First-principles data

formula & symmetry & case & method & remark & result \\
\hline
NiPt3Cu12 & Im-3m & - & EAM (force field) & - & B$_0$ 157 GPa \\
trigonal Rb2LiCrI6 (10-10) surface & No. 164 & 6.8 Å film & DFT-LDA & - & net spin moment 0.30 μB/atom \\
cubic F$_3$Lu & Pm$\bar{3}$m & neutral F vacancy, 32-atom cell & DFT (PBEsol) & - & total magnetization of the cell 1 Bohr magnetons \\
hexagonal Ga$_6$Rh$_4$Y & P$\bar{6}$m2 & Cu-on-Rh substitution (9-fold site), 1 in 12 & PET-OMat-S (machine-learned potential) & - & substitution energy 1.10 eV \\
AlB2-type YB2 & P6/mmm & Rh substituting for Y, 1 in 8 & r²SCAN+rVV10 & - & DOS within ~0.4 eV of E$_F$ 0.247 states/eV per atom \\
orthorhombic AlNi$_5$ & Cmmm & Ga-on-Al substitution, 1 in 6 & HSE06 hybrid DFT & - & DOS within ~0.4 eV of E$_F$ 0.278 states/eV per atom; spin polarization near E$_F$ -18.24 %; total magnetization of the cell 18.12 Bohr magnetons; max. atomic spin moment m$_s$ 0.809 Bohr magnetons \\
monoclinic Ag$_3$Br$_6$Cl$_2$I & C2/m & - & HISS+SOC & doubtful: it includes the strain energy of another functional's geometry & excess enthalpy over a mechanical mixture of C2/m AgIBr$_2$ and C2/m AgClBr$_2$ 2.467 meV atom⁻¹ \\
CdZn4Se2Te3 & Cm & (010) surface, 4.2 Å film & HISS & - & theoretical smallest direct gap 3.438 eV \\
monoclinic ordered Cd$_{0.5}$Zn$_{0.5}$Te$_{0.375}$S$_{0.625}$ & Cm & - & DFT (PBEsol) & - & mean Te–neighbor distance (4 nearest neighbors) 2.668 Å; mean S–neighbor distance (4 nearest neighbors) 2.468 Å \\
rhombohedral ordered Mg$_{0.5}$Cd$_{0.5}$Se$_{0.5}$Te$_{0.5}$ & R3m & Bi-on-Cd substitution, 1 in 16 & HSE06 hybrid DFT & doubtful: the k-mesh, or the interpolation on it, may be too coarse & theoretical width of the largest electronic gap close to E$_F$ 1.683 eV; total magnetization of the cell 1 Bohr magnetons; max. atomic spin moment m$_s$ 0.008 Bohr magnetons \\
tetragonal NiRh$_4$ & I4/m & - & rev-vdW-DF2 & - & DOS within ~0.2 eV of E$_F$ 1.519 states/eV per atom \\
(110) cubic Br$_6$Fr$_2$Nb surface & Fm$\bar{3}$m & 3.8 Å film & HSE06 hybrid DFT & - & theoretical electronic band gap 0.00 eV \\
trigonal Bi$_2$InSb$_3$Te$_9$ & P3m1 & - & PBE0 & - & theoretical width of the largest electronic gap close to E$_F$ 0.953 eV; theoretical energy gap between occupied and unoccupied states 0.953 eV \\
(100) monoclinic F$_5$NiY surface & C2/c & 8.1 Å film & LDA+U & not the ground state; doubtful: it includes the strain energy of another functional's geometry & surface energy γ 0.99 J/m² \\
orthorhombic Ca$_2$CuO$_3$ & Immm & Cd-on-Ca substitution, 1 in 10 & r2SCAN meta-GGA & - & DOS within ~0.4 eV of E$_F$ 0.128 states/eV per atom \\
TiV5 & Cmmm & (100) surface, 10.8 Å film & r²SCAN+D3(BJ)-ATM & - & WF 4.82 eV \\
cubic AgScYZn & F$\bar{4}$3m & Hg-on-Zn substitution, 1 in 8 & optB88-vdW & doubtful: it includes the strain energy of another functional's geometry & substitution energy -0.69 eV \\
monoclinic ordered Sn$_{0.25}$Ge$_{0.75}$S$_{0.25}$Te$_{0.75}$ & Pm & Sb-on-Te substitution (next to 6 Ge), 1 in 12 & HLE16 & - & theoretical width of the largest electronic gap close to E$_F$ 0.472 eV; theoretical energy gap between occupied and unoccupied states 0.000 eV \\
monoclinic Te$_3$Ti & P2$_1$/m & - & SCAN+rVV10 & - & DOS within ~0.4 eV of E$_F$ 0.342 states/eV per atom \\
(111) cubic GaMg$_3$ surface & Pm$\bar{3}$m & 10.0 Å film & r²SCAN+SOC & doubtful & DOS within ~0.2 eV of E$_F$ 0.330 states/eV per atom \\
Y6ZnTe3S2 & C2/m & Se substituting for S, 1 in 6 & BEEF-vdW & - & DOS within ~0.4 eV of E$_F$ 0.444 states/eV per atom \\
monoclinic Mn$_3$O$_8$Te & P2 & neutral Li in an interstitial position, 24-atom cell & r²SCAN+rVV10 & - & DOS within ~0.4 eV of E$_F$ 0.180 states/eV per atom; spin polarization near E$_F$ 98.35 %; total magnetization of the cell 23 Bohr magnetons; max. atomic spin moment m$_s$ 3.472 Bohr magnetons \\
Hf2Rh & Fd-3m & - & HSEsol & - & DOS within ~0.4 eV of E$_F$ 0.641 states/eV per atom \\
(100) orthorhombic Al$_2$La$_3$Sn$_2$ surface & Immm & 8.8 Å film & HSE06 hybrid DFT & - & theoretical electronic band gap 0.00 eV \\
orthorhombic MgN$_5$Ti$_4$ & Immm & - & HISS & - & DOS within ~0.2 eV of E$_F$ 0.237 states/eV per atom \\
(001) orthorhombic AgCu surface & Cmmm & 12.4 Å film & TASK & - & DOS within ~0.2 eV of E$_F$ 0.279 states/eV per atom \\
(010) orthorhombic Rh$_5$RuY$_6$ surface & Cmmm & 14.3 Å film & HSE06 hybrid DFT & - & theoretical electronic band gap 0.00 eV \\
cubic perovskite BaO$_3$Zr & - & Nb-on-Zr substitution, 1 in 8 & r2SCAN meta-GGA & - & substitution energy 2.85 eV \\
LaY4Se5 & R-3m & neutral Y vacancy (site 1 of 2), 30-atom cell, from the pure elements & r2SCAN meta-GGA & - & formation energy 0.53 eV \\
monoclinic Al$_3$As$_2$GaIn$_2$P$_4$ & Cm & - & MACE-MPA-0 (machine-learned potential) & - & B$_0$ 78 GPa \\
(001) monoclinic Ga$_2$In$_2$La$_3$ surface & C2/m & 7.8 Å film & optPBE-vdW & doubtful: it includes the strain energy of another functional's geometry & surface energy γ 0.88 J/m² \\
(101) delta′-NTi$_2$ surface & I4$_1$/amd & 3.7 Å film & PET-MAD-S 1.6 (machine-learned potential) & - & surface energy γ 2.55 J/m² \\